{"formula": "Sc2Mo2Cr7Co", "sg": "No. 6", "case": "well-separated dopants", "xc": "PET-OMat-S (machine-learned potential)", "energy of the pair relative to the two isolated defects [eV]": -0.030}
{"formula": "Hf7NbRh2Zn2", "sg": "No. 99", "case": "middle pair", "xc": "HSE06", "remark": "doubtful: it includes the strain energy of another functional's geometry", "energy of the pair relative to the two isolated defects [eV]": 0.016}
{"formula": "W8Ge2GaSi13", "sg": "Imm2", "case": "far pair", "xc": "PET-OMat-S (machine-learned potential)", "energy of the pair relative to the two isolated defects [eV]": 0.179}
{"formula": "Y21Se12Cl2", "sg": "P-1", "case": "middle pair", "xc": "HISS", "remark": "doubtful: it includes the strain energy of another functional's geometry", "energy of the pair relative to the two isolated defects [eV]": 0.105}
{"formula": "Mo6S7Br", "sg": "No. 1", "case": "near configuration", "xc": "LDA", "remark": "doubtful: it includes the strain energy of another functional's geometry", "energy of the pair relative to the two isolated defects [eV]": 1.170}
{"formula": "Sr2TaNb4CO8", "sg": "No. 74", "case": "near configuration", "xc": "HSE06", "remark": "doubtful: it includes the strain energy of another functional's geometry", "energy of the pair relative to the two isolated defects [eV]": 1.823}
{"formula": "Co7Al11Ge", "sg": "No. 1", "case": "near configuration", "xc": "HSE06", "remark": "doubtful: it includes the strain energy of another functional's geometry", "energy of the pair relative to the two isolated defects [eV]": 0.545}
{"formula": "Hf10MoGe5", "sg": "No. 12", "case": "near configuration", "xc": "HISS", "remark": "doubtful: it includes the strain energy of another functional's geometry", "energy of the pair relative to the two isolated defects [eV]": -0.727}